When one Mo atom on free-standing monolayer 1H-WS2 with one W vacancy (where it lands) is calculated with r2SCAN+rVV10 (remark: this method missed its lab check), the magnitude of z relative to the sheet midplane is 0.00 angstrom. We ran r2SCAN+rVV10 on single Na atom on freestanding 1T-ZrS2 monolayer with two S vacancies at nearest sites on opposite faces (at its landing site) (remark: this method missed its lab check) and found that its magnitude of z relative to the sheet midplane is 3.10 angstrom. We ran r2SCAN+rVV10 on individual In atom on free-standing graphene with a pore-6 defect (six atoms of one ring removed), its 6 edge atoms each decorated with a single H (TS for passing through the sheet) and found that its magnitude of z relative to the sheet midplane is 0.08 angstrom, its net atomic charge of In from Bader analysis is 0.53 e, its Hirshfeld atomic spin moment, In is 0.32 μB, its net spin magnetization is 1 μB, its closest In–H distance is 2.14 angstrom and its closest In–C distance is 2.51 angstrom. We ran r2SCAN+rVV10 on one Bi atom on free-standing monolayer 1H-MoS2 with one Mo vacancy (at the transition state for passing through) and found that its magnitude of z relative to the sheet midplane is 1.51 angstrom, its net atomic charge of Bi from Bader analysis is 1.27 e, its Hirshfeld atomic spin moment, Bi is 0.03 μB, its net spin magnetization is 1 μB, its closest Bi–S distance is 2.53 angstrom and its deformation energy, E_def, of the 2D sheet is 2.41 eV. When one Sb atom on free-standing graphene with a divacancy (at the transition state for passing through) is calculated with r2SCAN+rVV10, the magnitude of z relative to the sheet midplane is 0.00 angstrom, the net atomic charge of Sb from Bader analysis is 1.69 e, the Hirshfeld atomic spin moment, Sb is 0.00 μB, the net spin magnetization is 0 μB, the closest Sb–C distance is 2.03 angstrom and the deformation energy, E_def, of the 2D sheet is 3.58 eV. When one Pd atom on substrate-free monolayer 1H-MoSe2 with one vacant Mo site (at its landing site) is calculated with r2SCAN+rVV10 (remark: this method missed its lab check), the magnitude of z relative to the sheet midplane is 0.20 angstrom. We ran r2SCAN+rVV10 on one molybdenum atom on a free-standing, defect-free hexagonal BN monolayer (TS for passing through the sheet) and found that its magnitude of z relative to the sheet midplane is 0.74 angstrom, its net atomic charge of Mo from Bader analysis is 1.00 e, its Hirshfeld atomic spin moment, Mo is 0.08 μB, its net spin magnetization is 0 μB, its closest Mo–N distance is 1.94 angstrom and its closest Mo–B distance is 1.98 angstrom. When one Ir atom on substrate-free monolayer 1H-MoS2 with one vacant Mo site (at its landing site) is calculated with r2SCAN+rVV10 (remark: this method missed its lab check), the magnitude of z relative to the sheet midplane is 0.00 angstrom. When one Ga atom on substrate-free monolayer 1H-WS2 with a W-centred vacancy complex that includes all six S neighbours, three from each face (at its landing site) is calculated with r2SCAN+rVV10 (remark: this method missed its lab check), the magnitude of z relative to the sheet midplane is 0.01 angstrom. We ran r2SCAN+rVV10 on Fe adatom on free-standing single-layer 1H-MoS2 with a 21.8° tilt boundary of 5- and 7-fold rings containing S-S bonds (at its energetically most favourable site) and found that its magnitude of z relative to the sheet midplane is 0.00 angstrom, its net atomic charge of Fe from Bader analysis is 0.62 e, its Hirshfeld atomic spin moment, Fe is 1.98 μB, its net spin magnetization is 2 μB, its closest Fe–S distance is 2.19 angstrom and its closest Fe–Mo distance is 2.64 angstrom. When one Ag atom on substrate-free monolayer 1H-WS2 with a W-centred vacancy complex that includes all six S neighbours, three from each face (at its landing site) is calculated with r2SCAN+rVV10 (remark: this method missed its lab check), the magnitude of z relative to the sheet midplane is 0.00 angstrom. We ran r2SCAN+rVV10 on Ta adatom on free-standing single-layer 1H-MoS2 with a 21.8° tilt boundary of 5- and 7-fold rings containing Mo-Mo bonds (TS for passing through the sheet) and found that its magnitude of z relative to the sheet midplane is 0.37 angstrom, its net atomic charge of Ta from Bader analysis is 1.48 e, its Hirshfeld atomic spin moment, Ta is 0.04 μB, its net spin magnetization is 1 μB, its closest Ta–S distance is 2.40 angstrom and its closest Ta–Mo distance is 2.57 angstrom. We ran r2SCAN+rVV10 on lone Y adatom on a suspended h-BN sheet, one layer thick, with a tetravacancy of one N and its three neighbours, its 6 edge atoms replaced by O (TS for passing through the sheet) and found that its magnitude of z relative to the sheet midplane is 0.07 angstrom, its net atomic charge of Y from Bader analysis is 1.33 e, its Hirshfeld atomic spin moment, Y is 0.26 μB, its net spin magnetization is 1 μB, its closest Y–O distance is 2.37 angstrom and its closest Y–B distance is 2.84 angstrom. We ran r2SCAN+rVV10 on single Ir atom on freestanding monolayer h-BN with a tetravacancy (one N and its three nearest neighbours missing) (at its landing site) (remark: this method missed its lab check) and found that its magnitude of z relative to the sheet midplane is 0.00 angstrom. When one Bi atom on substrate-free monolayer 1H-WS2 with a W-centred vacancy complex that includes all six S neighbours, three from each face (at its landing site) is calculated with r2SCAN+rVV10 (remark: this method missed its lab check), the magnitude of z relative to the sheet midplane is 0.00 angstrom. We ran r2SCAN+rVV10 on Co (single atom) / free-standing pristine 1L 1T-PtSe2 (at its energetically most favourable site) and found that its magnitude of z relative to the sheet midplane is 1.27 angstrom, its net atomic charge of Co from Bader analysis is 0.68 e, its Hirshfeld atomic spin moment, Co is 2.01 μB, its net spin magnetization is 3 μB, its closest Co–Se distance is 2.27 angstrom and its closest Co–Pt distance is 2.46 angstrom. When Zn single atom + V_S(top) + V_S(bottom), same column, in free-standing 1H-NbS2 monolayer (TS for passing through the sheet) is calculated with rev-vdW-DF2, the magnitude of z relative to the sheet midplane is 0.11 angstrom, the net atomic charge of Zn from Bader analysis is -0.19 e, the Hirshfeld atomic spin moment, Zn is 0.00 μB, the net spin magnetization is 0 μB, the closest Zn–Nb distance is 2.49 angstrom and the deformation energy, E_def, of the 2D sheet is 1.35 eV. When one Hf atom on free-standing monolayer h-BN with a six-atom hole (one ring) whose 6 rim atoms each carry one H (where it lands) is calculated with r2SCAN+rVV10 (remark: this method missed its lab check), the magnitude of z relative to the sheet midplane is 1.38 angstrom. When Zr (single atom) / free-standing pristine 1L 1T-PtSe2 (at its landing site) is calculated with r2SCAN+rVV10 (remark: this method missed its lab check), the magnitude of z relative to the sheet midplane is 2.85 angstrom. When single-atom Co on a free-standing graphene monolayer with a 4-atom vacancy (central C + 3 first neighbours) (at its landing site) is calculated with r2SCAN+rVV10 (remark: this method missed its lab check), the magnitude of z relative to the sheet midplane is 0.00 angstrom. We ran r2SCAN+rVV10 on Mo adatom on freestanding pristine 1H-MoS2 monolayer, biaxially stretched by 4% (at its landing site) (remark: this method missed its lab check) and found that its magnitude of z relative to the sheet midplane is 2.85 angstrom. We ran r2SCAN+rVV10 on one Ar atom on free-standing graphene with a six-atom hole (one ring) whose 6 rim atoms each carry one H (bound by physisorption) and found that its separation from the middle plane of the host sheet is 2.49 angstrom, its in-plane offset d∥ relative to the defect center is 0.07 angstrom, its net atomic charge of Ar from Bader analysis is 0.00 e, its shortest guest–sheet Ar–H distance is 3.08 angstrom, its maximal single-atom displacement in the host sheet is 0.06 angstrom and its total magnetic moment μ_tot (spin contribution) is 0.00 μB. When lone Sr atom on a substrate-free pristine 1H-MoSe2 single layer (at its landing site) is calculated with r2SCAN+rVV10 (remark: this method missed its lab check), the magnitude of z relative to the sheet midplane is 3.94 angstrom. When single Re adatom on a free-standing h-BN monolayer containing a single B vacancy (at its landing site) is calculated with r2SCAN+rVV10 (remark: this method missed its lab check), the magnitude of z relative to the sheet midplane is 1.17 angstrom. When single-atom Sr on a free-standing graphene monolayer with a 4-atom vacancy (central C + 3 first neighbours) (TS for passing through the sheet) is calculated with r2SCAN+rVV10, the magnitude of z relative to the sheet midplane is 0.00 angstrom, the net atomic charge of Sr from Bader analysis is 1.48 e, the Hirshfeld atomic spin moment, Sr is 0.00 μB, the net spin magnetization is 0 μB, the closest Sr–C distance is 2.43 angstrom and the deformation energy, E_def, of the 2D sheet is 1.07 eV. We ran r2SCAN+rVV10 on one Bi atom on free-standing graphene with a divacancy whose 4 rim atoms are replaced by N (where it lands) (remark: this method missed its lab check) and found that its magnitude of z relative to the sheet midplane is 1.21 angstrom. We ran r2SCAN+rVV10 on Al adatom on free-standing single-layer 1H-MoS2 with a 21.8° tilt boundary of 5- and 7-fold rings containing Mo-Mo bonds (at its landing site) (remark: this method missed its lab check) and found that its magnitude of z relative to the sheet midplane is 2.01 angstrom. We ran r2SCAN+rVV10 on single-atom Rh on a free-standing graphene monolayer with a 4-atom vacancy (central C + 3 first neighbours) (at its landing site) (remark: this method missed its lab check) and found that its magnitude of z relative to the sheet midplane is 0.00 angstrom. When Ga adatom on free-standing single-layer 1H-MoS2 with a 21.8° tilt boundary of 5- and 7-fold rings containing Mo-Mo bonds (TS for passing through the sheet) is calculated with r2SCAN+rVV10, the magnitude of z relative to the sheet midplane is 1.92 angstrom, the net atomic charge of Ga from Bader analysis is 0.67 e, the Hirshfeld atomic spin moment, Ga is 0.26 μB, the net spin magnetization is 1 μB, the closest Ga–S distance is 2.30 angstrom and the closest Ga–Mo distance is 2.66 angstrom. We ran r2SCAN+rVV10 on one Xe atom on free-standing monolayer h-BN with a triangular nine-atom hole (six B and three N) whose 9 rim atoms each carry one H (bound by physisorption) and found that its separation from the middle plane of the host sheet is 2.20 angstrom, its in-plane offset d∥ relative to the defect center is 1.23 angstrom, its net atomic charge of Xe from Bader analysis is 0.01 e, its shortest guest–sheet Xe–H distance is 3.15 angstrom, its shortest guest–sheet Xe–N distance is 3.76 angstrom and its maximal single-atom displacement in the host sheet is 0.05 angstrom. When one F atom on free-standing graphene with a single C vacancy (where it lands) is calculated with r2SCAN+rVV10, the separation from the middle plane of the host sheet is 1.52 angstrom, the net atomic charge of F from Bader analysis is -0.67 e, the magnetic moment in the PAW sphere of F is 0.01 μB, the shortest guest–sheet F–C distance is 1.35 angstrom, the maximal single-atom displacement in the host sheet is 0.99 angstrom and the total magnetic moment μ_tot (spin contribution) is 1 μB. We ran r2SCAN+rVV10 on one Ru atom on substrate-free monolayer 1H-WS2 with one vacant W site (TS for passing through the sheet) and found that its magnitude of z relative to the sheet midplane is 2.06 angstrom, its net atomic charge of Ru from Bader analysis is 0.58 e, its Hirshfeld atomic spin moment, Ru is 1.03 μB, its net spin magnetization is 2 μB, its closest Ru–S distance is 2.18 angstrom and its deformation energy, E_def, of the 2D sheet is 0.55 eV.